Computed values

compound, symmetry, system, method, V/N [Å³ per atom]
rhombohedral SnZn2SiO6, R3, under biaxial strain of +3% in the (0001) plane, MACE-MPA-0+D3(BJ) (machine-learned potential), 10.8
Ta2MoOs, Fm-3m, -, GGA-PBE, 16.4
monoclinic Al5Zn2, C2/m, under biaxial strain of +1.5% in the (001) plane, MACE-MPA-0 (machine-learned potential), 16.4
tetragonal NiCoRuSi6, I4mm, -, GGA-PBEsol, 13.4
monoclinic GeSi3O8, C2/m, under biaxial strain of -0.5% in the (100) plane, GGA-PBEsol, 8.2
cubic NbMgO3, Pm-3m, -, MACE-MPA-0 (machine-learned potential), 12.9
trigonal SnMgN2, P3m1, -, GGA-PBEsol, 14.0
orthorhombic CSiO4, C2221, -, r²SCAN, 10.1